r²SCAN+rVV10 gives a substrate-free HfO₂ film 2 cation layers thick, cut parallel to the (111) plane of the monoclinic P21/c crystal (4 O per face in a 49 Å² surface unit cell, each replaced with 2 F) (remark: not checked against measurements; it may have no barrier to the lower form; only metastable) a change from the bulk in the spacing between cation layers 1 and 2 (counted from the surface, mean of both faces) of 0.3 %.